Calculations on a (11-20)-oriented Ni3GeSi surface (P-6m2) (11.4 Å film) with r2SCAN yield a γ_surf of 1.70 J m-2. With rev-vdW-DF2, we obtain for TiTeSe2 (Pm) a calculated electronic band gap of 0.00 eV. With PBEsol, we obtain for TaNbW2 (F-43m) a density of electronic states g(E) within roughly 0.4 eV on either side of the Fermi level of 0.679 states/eV per atom. With PBEsol, we obtain for a neutral cadmium-on-antimony antisite defect in CdSnAsSb (I2_12_12_1) (32-atom cell) a calculated HOMO-LUMO gap of 0.000 eV. With LDA, we obtain for Mg2Ag4SnGeSe8 (C2) (remark: doubtful: the gap is so narrow that the bands may be inverted) a hole conductivity effective mass (directional harmonic mean) of 0.130 m_0. With HSE06, we obtain for a neutral chlorine vacancy in SrInClBr2 (P2_1/m) (30-atom cell) (remark: doubtful: a label or description may not fit the structure that was computed) a mean radial shift ⟨Δr⟩ of the defect's first neighbours (negative if inward) of -0.159 Å. With HSE12, we obtain for a two-dimensional structure of ZrSeTe (remark: doubtful) a VBM depth below vacuum of 5.29 eV. With r2SCAN, we obtain for the (110) surface of WPd8 (I4/mmm) (11.6 Å film) a density of electronic states g(E) within roughly 0.2 eV on either side of the Fermi level of 0.751 states/eV per atom. Calculations on scandium-site zirconium in Rb2YScSe4 (P2/m) (1 in 4) with PBEsol (remark: doubtful) yield a net spin magnetisation per cell of 0.498 μ_B and a maximum atom-resolved spin moment of 0.156 μ_B. Calculations on Ga2AlPAs2 (Imm2) with PET-OMat-S (machine-learned potential) (remark: without LO-TO splitting) yield a highest phonon wavenumber at q = 0 (without LO–TO splitting) of 403 cm-1. With rev-vdW-DF2, we obtain for Sc8Se6Te3S3 (P2/m) (remark: doubtful) an effective mass of electrons of 0.52 m_0. With HSE06, we obtain for Cs2PtF4Br2 (I4/mmm) a ΔH_f of -1.90 eV per atom. With r2SCAN, we obtain for Sc8C2Bi3Pb (Amm2) a density of 6.620 g/cm^3, a mean NN distance of 2.482 Å, an a of 6.372 Å, a lattice parameter b of 6.372 Å, a length of lattice vector c of 15.05 Å and a mean separation ⟨d⟩ between lead and its 9 closest neighbors of 3.151 Å. Calculations on a neutral Te-on-Bi antisite (site 2 of 2) in Ba8Bi5Te (I-4) (28-atom cell, from the pure elements) with r2SCAN yield an E_f of -2.25 eV. With PBEsol, we obtain for a neutral zinc vacancy in RuCu3Zn4 (P4/mmm) (32-atom cell, from the pure elements) an E_f of 1.56 eV. With r2SCAN, we obtain for the (10-10) surface of V3Mo3Si2 (R32) (9.7 Å film) a density of electronic states g(E) within roughly 0.2 eV on either side of the Fermi level of 0.800 states/eV per atom.